Si-Br bond scission by HF in the halogen-etched Si model cluster Si(SiH3)3-Br in water (6 further explicit waters, etchant at 1 mol/L, associative path) was studied in ωB97M-V/SMD//B3LYP-D4 (remark: this method missed its lab check), where its electronic energy of the intermediate relative to the separated reactants (adduct) equals -80.2 kJ/mol, its electronic energy of the second transition state relative to the separated reactants (2 H transfers) equals -71.9 kJ/mol and its electronic energy of the product complex relative to the separated reactants equals -89.3 kJ/mol.